Computed values

According to DFT (PBE), BSb in F-43m has a volume of 18.5 A^3/atom.